N2 on the (321) surface of molybdenum precovered with 12.6 NH species per nm², simulation cell of 1.11 nm² in the surface plane | rev-vdW-DF2 | shortest adsorbate-to-substrate N–Mo bond distance 2.06 Å | N–N bond length in the adsorbate 1.13 Å